DFT results

the reaction Ir(CH2CCH2)* → Ir* + CH2CCH2* on Ir(211); optB88-vdW//rev-vdW-DF2 (remark: this method puts whole depositions too far uphill); reaction energy (each species adsorbed separately) 0.09 eV
cobalt-doped HfO2 in the polar Pca2_1 phase, Co on 6.25% of cation sites with compensating V_O on 3.12% of O sites, stress-free, one quasi-random Hf30Co2O62 cell, uniform polarization reversal with oxygen crossing the cation planes, through Pbcm; DFT-PBEsol (remark: not checked against measurements); switching barrier 145.8 meV per formula unit; energy of the reversed state relative to the start, with the dopants left in place 0.1 meV per formula unit; spontaneous polarization (half the charge switched along c) 65.8 μC/cm²
glassy In2O3, reaction In-O + H2O → In-OH + H-O of one molecule with one In-O bond, at one 2.07 Å bond picked for a low transition state and for a low product, with the attacked In bonded to 5 O, and the leaving O to 3 In at angles of 90° and 143° to the bond; r²SCAN+rVV10 (remark: this method missed its lab check on reaction energies; a learned potential made the glass; other bonds change too; the search is unsure in glasses with a metal; the attacked bond doesn't fully break); reaction energy (from the free gas and the empty glass, negative if favourable) -0.64 eV
baddeleyite-type hafnium dioxide, point defect C_O, on the O site with 4 Hf neighbours at a mean 2.20 Å, net spin 1 μB at charge -1 and 0 μB at charge -2; DFT (r2SCAN) (remark: one charge is never the lowest (negative U); the host also self-traps holes; such barriers missed their lab check, and real ones can be far lower); Marcus capture barrier (hole capture at charge -2) 0.50 eV
α-PbO2-structured TiO2 with 1 La_Ti and 1 Ta_Ti substitutions in 16 formula units, lowest arrangement found, stress-free; HSE06 on r²SCAN+rVV10 geometries (remark: the same calculation in r2SCAN+rVV10 missed its lab check; the rutile cell is partly reconstructed; the rutile cell can't hold a distortion that may lower it; the α-PbO2-type cell is partly reconstructed; these methods wrongly put other TiO2 phases below rutile; the α-PbO2-type cell's phonons weren't tested); energy relative to the rutile phase -49.2 meV per formula unit
Si(100)-(2×1), with one NH2 and one H on each dimer, and every NH2 on the same side of the row, surface Si atom (bonded to H and 2 Si, and to O of the adsorbate; 1.6 Å below the adsorbate-free surface's top heavy atom) beside reacted H2O2 (split into H2O (with no bond to the surface) and O (on Si)), coverage 0.85 per nm²; r²SCAN+rVV10 (remark: other products may be lower); bond length Si-H 1.50 Å; bond length Si-Si 2.35 Å; bond length Si-O (to the adsorbate) 1.66 Å
InGaZnO4 (amorphous, quench rate = 3 K/ps), Ga atom (bonded to 5 O; 3.98 Å from the defect) at interstitial H (charge -1; as H on metal; nearest metals In at 1.8 Å, Ga at 1.9 Å, Ga at 2.5 Å, Ga at 2.8 Å and In at 3.8 Å); DFT (r2SCAN) (remark: not checked against measurements; a learned potential made the glass; usually not the lowest form at this charge; includes a lasting rearrangement of the glass; without the cell's charged background, about 0.2 eV higher per unit of positive charge; with the core hole its sign may differ); initial-state Ga 1s binding-energy shift (relative to its element's mean in the defect-free film) 0.12 eV; initial-state Ga 1s binding-energy shift (relative to the same atom without the defect) -0.12 eV
Rh-on-Rh(111) thermal ALD (precursor: Rh(COD)(acac), reactant: Al(CH3)3), doses: 10 Pa for 2 s then 100 Pa for 10 s, with 5 s purges, acac: acetylacetonate, cod: 1,5-cyclooctadiene; a mean-field microkinetic model on RPBE//rev-vdW-DF2 (worse than guessing on published processes) (remark: this model missed its lab check; the model has no sink for the precursor's carbon, so any that stays limits growth; no growth of Rh, with solid C favoured; that may be false, as this functional puts deposition too far uphill); net Rh growth per cycle (100 °C) 0.00 atoms/nm²; net Rh growth per cycle (200 °C) 0.00 atoms/nm²; net Rh growth per cycle (300 °C) 0.00 atoms/nm²; net Rh growth per cycle (400 °C) 0.00 atoms/nm²